amorphous Ga-Zn mixed oxide with a molar Ga-to-Zn ratio of 5:1, O atom (bonded to 3 Ga; 2.83 Å from the defect) at an O vacancy holding one H (charge +1; as H on metal; the missing O was bonded to 3 Ga; nearest metals Ga at 1.7 Å, Ga at 1.8 Å, Ga at 2.2 Å, Ga at 3.5 Å and Ga at 3.5 Å) | DFT-r2SCAN (remark: not checked against measurements; a learned potential made the glass; without the cell's charged background, about 0.2 eV higher per unit of positive charge; with the core hole its sign may differ) | O 1s XPS binding energy shift (initial-state approximation) referenced to the mean of all O sites in the defect-free film 0.87 eV | O 1s binding energy shift without final-state effects, relative to the same atom in the absence of the defect 0.45 eV
amorphous oxide with a metal composition of In:Ga:Zn = 2:1:1, In atom (bonded to 5 O; to 6 O without the defect; 2.45 Å from the defect) at an O vacancy (charge +2; the missing O was bonded to 2 In and 1 Zn; nearest metals In at 2.5 Å, In at 2.5 Å, Zn at 2.6 Å, Ga at 2.7 Å and Ga at 3.4 Å) | HSE06 on r²SCAN geometries (remark: such values missed their lab check, which had only other elements; a learned potential made the glass; the sign means little, as η is near 1) | C_Q (e²qQ/h) of ¹¹⁵In -306 MHz